DFT results

We ran r2SCAN+rVV10 on the removal of one surface atom as TiF4(g) on initially bare (100) surface of TiN after replacing 2.8 N per nm² with 3 F each (0.71 nm² surface cell) (remark: not checked against measurements; a rebuilt layer, which a real surface needn't reach; an upper bound) and found that its ΔE_removal at the most favorable site found, with any ligands drawn from the surface is 3.75 eV.